[r2SCAN ΔSCF on r2SCAN+rVV10 geometries] hydroxylated m-HfO₂(1̄11) with 2.3 terminal OH, 2.3 bridging OH and 2.3 H₂O per nm², O atom (in C5H7O2; bonded to C, and to Hf of the surface) of reacted acetylacetone (enol) (split into C5H7O2 (on Hf) and H (on O)), adsorbed at a surface density of 0.76 × 10¹⁴ per cm² (remark: its lab check passed, but had no case like this; other products may be lower): O 1s BE (vs. E_vac of the adsorbate-free surface, one-point calibration to experiment) = 536.39 eV, binding energy offset of the oxygen 1s photoemission peak from the substrate's own peak = 1.65 eV, initial-state contribution to the O 1s core-level shift relative to the substrate peak = 0.92 eV, final-state relaxation term in BE(O 1s) − BE(substrate O 1s) = 0.73 eV